Within r2SCAN, a (112) slab of LiCuFeSnS4 (space group I-4, No. 82) is found to have a surface formation energy of 0.47 J m-2. Within r2SCAN, a (010) slab of Y2Sc4SiS5 (space group Cmmm, No. 65) is found to have a vacuum work function of 2.92 eV. IrV7O16 (space group Cmmm, No. 65) was studied in r²SCAN+U, where its maximum local magnetic moment equals 0.88 Bohr magnetons, its magnetization equals 0.38 T, its abs(P(EF)) equals 25 % and its energy of the lowest non-ferromagnetic order relative to the ferromagnetic state equals 9 meV per magnetic atom. CuBeO2 (space group P4_2/mmc, No. 131) was studied in r²SCAN+U, where its maximum local magnetic moment equals 0.65 Bohr magnetons, its magnetization equals 0.00 T and its energy of the lowest non-ferromagnetic order relative to the ferromagnetic state equals -11 meV per magnetic atom. Within PBEsol, on the structure from r²SCAN+U, NaMnF3 (space group Pnma) is found to have an electronic dielectric constant calculated with PBEsol of 2.62. BaSbF5 (space group P4/nmm, No. 129) was studied in HSE06, where its theoretical bandgap energy equals 6.25 eV. Within r²SCAN+rVV10, Na3SnBi2 (space group C2/m, No. 12) is found to have a formation energy of -0.34 eV per atom. Within r²SCAN+rVV10, a (210) slab of AuGa (space group Pnma, No. 62) is found to have a vacuum work function of 4.72 eV. Li4Al8Nb3VN16 (space group P2_1, No. 4) was studied in r²SCAN, at 0 K, by one route, where its Psp equals 120.8 μC cm⁻². Within HSE06, Ba2HgTe3 (space group Pnma, No. 62) is found to have a theoretical Eg^dir of 1.53 eV. Within r2SCAN, a (112) slab of Pd4Zn2As (space group P4/mmm, No. 123) is found to have a vacuum work function of 4.77 eV. GeTe2Se2S6O18F6 (space group P-1) (gap: HSE06, wavelength: 589, thickness: 500) was studied in r²SCAN with independent particles and HSE06's gap, where its optical absorption coefficient α at 589 nm equals 0.00 per μm, its theoretical maximum solar cell efficiency for a film 500 nm thick equals 8.8 % and its ion-clamped dielectric constant within the independent-particle approximation (IPA) equals 3.31.